Calculated properties

Crystal, Space group, System, Functional, Remark, Result, expt.
NaLaVO₄, "P4/nmm, #129", -, PBE+U, -, highest spin magnetic moment among all atomic sites 0.980 Bohr magnetons, -
CdZn₇S₈, "P3m1, #156", +1.8% [0001]/[11̄00] shear strain, r²SCAN, -, total energy per atom referenced to zero strain 0.543 meV atom⁻¹; τ_shear 0.478 GPa, -
InBiNb₂S₄Se₄, -, 2D sheet, HSE, -, calculated smallest direct gap 1.017 eV, -
Hf₂N, "P4₂/mnm, #136", uniaxial strain ∥ [001]: +2%, GGA-PBE, -, "N(E) within ~0.2 eV of E_F 0.442 states/eV per atom; total energy per atom referenced to zero strain 6.508 meV atom⁻¹; σ (uniaxial, tension positive) 6.683 GPa", -
Sn2GeSiO8, I-4, -, HSE06@PBE, -, calculated smallest direct gap 3.460 eV, -
Hf₃ZrO₈, "P4̄2m, #111", uniaxial strain ∥ [001]: -2%, GGA-PBEsol, -, "total energy per atom referenced to zero strain 4.409 meV atom⁻¹; σ (uniaxial, tension positive) -6.672 GPa", -
EuTe, "Fm3̄m, #225", uniaxial strain ∥ [111]: -1%, GGA-PBE, -, total magnetic moment per atom 3.5 Bohr magnetons per atom, -
Zn₂SnGeO₆, "R3, #146", "biaxial ε_∥ = +1.5%, (0001) plane", SevenNet-l3i5 (machine-learned potential), -, total energy per atom referenced to zero strain 5.460 meV atom⁻¹; mean in-plane stress (negative in compression) 5.294 GPa, -
MnSnTe₃, "R3, #146", -, r²SCAN, doubtful: it includes the strain energy of another functional's geometry, formation energy -0.3 eV atom⁻¹, -
Pt₂AuAg, "C2/m, #12", +3.38% [100]/[010] shear strain, PET-OMat-S (machine-learned potential), -, total energy per atom referenced to zero strain 1.337 meV atom⁻¹; τ_shear 0.790 GPa, -
CuVOTe, "P4/nmm, #129", -, r²SCAN, -, total magnetic moment per atom 0.5 Bohr magnetons per atom, -
Mn₃CuO₄, "R3̄m, #166", -, GGA-PBE, doubtful: it includes the strain energy of another functional's geometry, formation energy -1.1 eV atom⁻¹, -
CrSSe, "P3m1, #156", "biaxial ε_∥ = -3%, (0001) plane", rev-vdW-DF2, -, a 3.280 angstrom; cell parameter along the c axis 5.759 angstrom; density ρ 5.045 g/cm³; mean nearest-neighbour (NN) spacing 2.359 angstrom; minimum first-shell coordination distance d_min of Se 2.492 angstrom; maximum first-shell bond length around selenium 2.492 angstrom, -
AgCuSn₂, "Pmm2, #25", -, GGA-PBEsol, -, formation energy 0.1 eV atom⁻¹, -
Sc₂In₂AlN₅, "C2/m, #12", uniaxial strain ∥ [010]: +1.5%, r²SCAN, -, maximum first-shell bond length around indium 2.409 angstrom; average lateral strain -0.309 %, -
D022 MoAl₃, -, -, r²SCAN, without LO-TO splitting, ω_max(Γ) 388 1/cm, -
24R-SiC, R3m, -, PET-MAD-S 1.6 (machine-learned potential), -, formation energy -0.3 eV atom⁻¹, "SiC (cubic, beta, F-43m): formation enthalpy = -65.3 kJ/mol, or -0.338 eV/atom (298.15 K)"
SnSi4Ge5, I-4, +1% uniaxial strain along [100], HSE06@PBE, -, calculated band gap 1.0 eV, -
W₂MoReS₈, "P6̄m2, #187", -, PBE+D3(BJ), -, atomic volume 17 Å³/atom, -
Ba₂ZrTiO₆, "P4/mmm, #123", "biaxial ε_∥ = -2.4%, (100) plane", rigid-ion Morse (force field), -, atomic volume 13 Å³/atom, -
SrMgS2, R-3m, -, GGA-PBEsol, without LO-TO splitting, ω_max(Γ) 279 1/cm, -
ZrGeO₄, "Pmmm, #47", -, GGA-PBE, -, density ρ 5.429 g/cm³; mean nearest-neighbour (NN) spacing 1.991 angstrom; a 3.101 angstrom; cell parameter along the b axis 6.678 angstrom; cell parameter along the c axis 6.730 angstrom; mean distance d_avg of the 6 nearest atoms from the Zr site 2.071 angstrom, -
B₂NSb, "P3m1, #156", -, rev-vdW-DF2, -, formation energy 0.7 eV atom⁻¹, -
SnWO₅, "Pm, #6", "biaxial ε_∥ = +1%, (001) plane", GGA-PBE, doubtful: the gap is so narrow that the bands may be inverted, electron band mass 0.47 mₑ, -